Q: What does GGA-PBEsol give for CaGeN (P4/nmm)?
A: The density of states within about 0.4 eV of the Fermi level is 0.166 states/eV per atom, the shear modulus (Hill average) is 55.62 GPa, the Young's modulus (Hill average) is 138.2 GPa, the elastic constant C11 is 130.5 GPa, the elastic constant C12 is 69.00 GPa and the elastic constant C13 is 36.63 GPa.

Q: What does MS-PBEl give for Ru2BC (P-6m2) (2 + 2 superlattice)?
A: The density of states within about 0.4 eV of the Fermi level is 0.337 states/eV per atom.

Q: What does r²SCAN give for HfTiRhAu3 (P4mm) (1 + 1 superlattice)?
A: The density of states within about 0.4 eV of the Fermi level is 0.570 states/eV per atom.

Q: What does MS1 give for Al2Ga2N2PAs (Amm2) (1 + 1 superlattice)?
A: The density of states within about 0.4 eV of the Fermi level is 0.072 states/eV per atom.

Task: estimate the SCAN result for Mo2AlN (P-6m2).
Answer: density of states within about 0.4 eV of the Fermi level 0.624 states/eV per atom

Task: estimate the DFT-LDA result for Rh3Sn (Pm-3m).
Answer: density of states within about 0.4 eV of the Fermi level 1.139 states/eV per atom

Task: estimate the HSE result for Rh2AlGa (Fm-3m) (m/n superlattice, m = 1, n = 1).
Answer: density of states within about 0.4 eV of the Fermi level 0.243 states/eV per atom

Task: estimate the GGA-PBEsol result for Cs3RbK2Bi2 (P3m1).
Answer: density of states within about 0.4 eV of the Fermi level 0.788 states/eV per atom